Calculated properties

| Formula | Symmetry | measured | Theory | Result |
|---|---|---|---|---|
| FeBa2SbO6 | Fm-3m | - | r2SCAN+U | crystallographic density Dx 6.82 g/cm³; energy relative to competing phases -59 meV per atom |
| Ta3SiN4 | Pm-3m | - | r2SCAN meta-GGA | crystallographic density Dx 12.29 g/cm³; energy relative to competing phases 782 meV per atom; cohesive energy 6.49 eV atom⁻¹; D(EF) 0.37 per eV per atom |
| Cd3Li2SiTe3S3 | P1 | - | r2SCAN meta-GGA | crystallographic density Dx 4.55 g/cm³; energy relative to competing phases 66 meV per atom; cohesive energy 3.05 eV atom⁻¹ |
| Bi4Y2Nd4Sr2O6Te | I4/mmm | - | r2SCAN meta-GGA | crystallographic density Dx 7.14 g/cm³; energy relative to competing phases 48 meV per atom; D(EF) 0.14 per eV per atom |
| AlIr2Ge2 | P3m1 | - | r2SCAN+rVV10 | crystallographic density Dx 11.82 g/cm³; energy relative to competing phases 151 meV per atom; cohesive energy 5.83 eV atom⁻¹; D(EF) 0.21 per eV per atom |
| PbSiAsO6 | P312 | - | r2SCAN+rVV10 | crystallographic density Dx 6.74 g/cm³; cohesive energy 5.00 eV atom⁻¹ |
| Pt2Na3 | R-3c | - | r2SCAN meta-GGA | crystallographic density Dx 7.26 g/cm³; energy relative to competing phases 31 meV per atom; cohesive energy 3.15 eV atom⁻¹; D(EF) 0.32 per eV per atom |
| CuCdBeGaTe4 | I-4 | - | r2SCAN meta-GGA | crystallographic density Dx 5.72 g/cm³; energy relative to competing phases 20 meV per atom; cohesive energy 3.00 eV atom⁻¹ |
| MgSnVO3F3 | P21 | - | r2SCAN meta-GGA | crystallographic density Dx 4.85 g/cm³; energy relative to competing phases 25 meV per atom; cohesive energy 5.18 eV atom⁻¹ |
| GaSc3B | Pm-3m | - | GGA-PBEsol | crystallographic density Dx 3.75 g/cm³; energy relative to competing phases 225 meV per atom; D(EF) 1.11 per eV per atom |
| Ti2La3Ge2Si2N11 | Pba2 | - | r2SCAN meta-GGA | crystallographic density Dx 5.14 g/cm³; energy relative to competing phases 9 meV per atom; cohesive energy 5.85 eV atom⁻¹ |
| CoLiB4 | Cmmm | - | r2SCAN meta-GGA | crystallographic density Dx 3.74 g/cm³; energy relative to competing phases 132 meV per atom; cohesive energy 5.30 eV atom⁻¹; D(EF) 0.28 per eV per atom |
| W2SnTi2PbO12 | C2 | - | r2SCAN meta-GGA | crystallographic density Dx 7.35 g/cm³; cohesive energy 6.09 eV atom⁻¹ |
| CrSi2-type Al2W | - | - | r2SCAN meta-GGA | crystallographic density Dx 8.66 g/cm³; cohesive energy 5.07 eV atom⁻¹; D(EF) 0.726 per eV per atom |
| SrB2O4 | Pbcn | - | r2SCAN meta-GGA | crystallographic density Dx 3.35 g/cm³; energy relative to competing phases -12 meV per atom; cohesive energy 6.54 eV atom⁻¹ |
| Cs2AgSbSe4 | Fddd | - | r2SCAN+rVV10 | crystallographic density Dx 4.78 g/cm³; energy relative to competing phases 26 meV per atom; cohesive energy 3.05 eV atom⁻¹ |
| W3Mg2Cs2O12 | P213 | - | r2SCAN+U | crystallographic density Dx 5.40 g/cm³; energy relative to competing phases 5 meV per atom |
| LiTlGaSbO6 | R3 | - | r2SCAN+rVV10 | crystallographic density Dx 7.60 g/cm³; energy relative to competing phases 72 meV per atom; cohesive energy 4.33 eV atom⁻¹ |
| MoW5 | P-3m1 | - | r2SCAN+rVV10 | crystallographic density Dx 17.84 g/cm³; energy relative to competing phases 5 meV per atom; cohesive energy 8.00 eV atom⁻¹; D(EF) 0.44 per eV per atom |
| MoHf2C2N | P63/mmc | - | r2SCAN meta-GGA | crystallographic density Dx 11.97 g/cm³; cohesive energy 7.40 eV atom⁻¹; D(EF) 0.42 per eV per atom |
| Pb4Bi3Fe2Cr3O16 | Cm | - | r2SCAN+U | crystallographic density Dx 7.82 g/cm³; energy relative to competing phases 89 meV per atom |
| W3Mg2O8 | R3m | - | r2SCAN+U | crystallographic density Dx 8.10 g/cm³ |
| wurtzite BBi | - | - | r2SCAN+rVV10 | crystallographic density Dx 8.93 g/cm³; energy relative to competing phases 765 meV per atom; cohesive energy 3.63 eV atom⁻¹ |
| HgO | P3221 | density 11.14 g/cm³ (trigonal) | r2SCAN+D4 | crystallographic density Dx 10.97 g/cm³; energy relative to competing phases -405 meV per atom |